With r2SCAN on r2SCAN+rVV10 geometries, we obtain for a C atom (bonded to 3 H and N; one of 6 alike) of intact adsorbed SiH(NMe2)3 on clean (110)-oriented RuAl surface (at a coverage of 1.00/nm²) (remark: at best metastable, as a reacted form is lower; the hole is probably overscreened in this small cell) a Bader charge on core-ionised C, counting the hole's positive charge of -0.82 e and a core-hole-induced increase in the adsorbate's Bader electron count (overestimates CT) of 0.44.

With r2SCAN on r2SCAN+rVV10 geometries, we obtain for a C atom (in C2H6Si; bonded to 3 H and Si, and to Ru of the surface) of the adsorbed product of the step SiMe3* → SiMe2* + Me* (earlier: SiMe3(NMe2) dissociates at its bond to NMe2) on pristine Ru(0001) (at a coverage of 0.99/nm²) (remark: the product may have lower forms) a C Bader charge (ground state) of -0.68 e, a Bader charge on core-ionised C, counting the hole's positive charge of -1.38 e and a core-hole-induced increase in the adsorbate's Bader electron count (overestimates CT) of 0.76.